Cs2Ga6Ge3S14 (space group P-3m1)
functional: r2SCAN+rVV10
ΔH_f: -0.87 eV/atom

PbHgGa2I8 (space group C2/m)
functional: r2SCAN+rVV10
ΔH_f: -0.49 eV/atom

K5AgO2Cl2 (space group Cmmm)
functional: r2SCAN+rVV10
ΔH_f: -1.57 eV/atom

Y2Ni3Ge (space group P63/mmc)
functional: r2SCAN
ΔH_f: -0.54 eV/atom

C5H7ClN2NiO4 (space group Pna21)
functional: r2SCAN+rVV10
ΔH_f: -0.60 eV/atom

monoclinic Fr5OsO6 (space group #12)
functional: r2SCAN
ΔH_f: -1.39 eV/atom

tetragonal Ni4Cu4Ga (space group #139)
functional: r2SCAN
ΔH_f: -0.06 eV/atom

trigonal K3FeOs2O9 (space group #164)
functional: r2SCAN+U
ΔH_f: -1.60 eV/atom

orthorhombic BaLaCuTe3 (space group #62)
functional: r2SCAN+rVV10
ΔH_f: -1.53 eV/atom

monoclinic Cs2TlAcBr6 (space group #14)
functional: r2SCAN+rVV10
ΔH_f: -1.94 eV/atom

triclinic C12H28Cs2MgN12O22 (space group #2)
functional: r2SCAN+rVV10
ΔH_f: -0.97 eV/atom

tetragonal ordered Zr0.2Ti0.8Ru (space group #123)
functional: r2SCAN
ΔH_f: -0.79 eV/atom

monoclinic Na2HoErS4 (space group #10)
functional: r2SCAN
ΔH_f: -2.15 eV/atom

hexagonal Hf3NiGa2Al3 (space group #189)
functional: r2SCAN
ΔH_f: -0.60 eV/atom

orthorhombic FrVTeO6 (space group #74)
functional: r2SCAN
ΔH_f: -1.84 eV/atom

monoclinic FePdCl6 (space group #15)
functional: r2SCAN+U+rVV10
ΔH_f: -0.81 eV/atom

triclinic AlCl4 (space group #2)
functional: r2SCAN+rVV10
ΔH_f: -1.47 eV/atom

monoclinic PbVOBr4 (space group #5)
functional: r2SCAN+U+rVV10
ΔH_f: -1.27 eV/atom

orthorhombic Sr4Ag3Ge (space group #25)
functional: r2SCAN
ΔH_f: -0.36 eV/atom

monoclinic Hf4AuSb (space group #12)
functional: r2SCAN
ΔH_f: -0.40 eV/atom

K2CrSnBr6 (space group P21/c)
functional: r2SCAN+U+rVV10
ΔH_f: -1.32 eV/atom

rhombohedral KTl2Np3O12 (space group #166)
functional: r2SCAN
ΔH_f: -2.35 eV/atom

tetragonal Sc4NiB14 (space group #128)
functional: r2SCAN
ΔH_f: -0.64 eV/atom

tetragonal ordered Hf1.5Zr0.5Rh (space group #123)
functional: r2SCAN
ΔH_f: -0.61 eV/atom